Calculated properties

r2SCAN+U run on Ba3Fe4O9 in Im-3 finished: ρ_calc = 4.50 g/cm^3, energy above the convex hull of competing phases = 59 meV per atom
r²SCAN run on Ti2TaVN6 in No. 99 finished: ρ_calc = 6.34 g/cm^3, energy above the convex hull of competing phases = 335 meV per atom, cohesive energy Ec = 6.15 eV per atom, D(EF) = 0.25 per eV per atom